Calculated properties

* BaThSb2 (I41/amd): derived from r²SCAN and from the RPA on the volume (on r²SCAN's orbitals) RPA-induced shrinkage 3.7 %